Computed values

ZrTiVTe₆ in Cm
functional: DFT-r2SCAN
remark: not the ground state
magnetic moment: 0.20 μB/atom

Al4Bi2SeS in I-4m2
functional: r²SCAN+D3(BJ)
calculated E_gap: 0.00 eV

Zn₂In₂GaGe in P1, (001) plane strained biaxially by -0.8%
functional: DFT-r2SCAN
electronic density of states near the Fermi level (within about 0.2 eV): 0.313 states/eV per atom
strain energy per atom: 0.969 meV/atom
mean in-plane normal stress in the tension-positive convention: -0.978 GPa

HfSiSe in P4/nmm
functional: DFT-r2SCAN
remark: without LO-TO splitting
top zone-centre optical mode: 340 cm^-1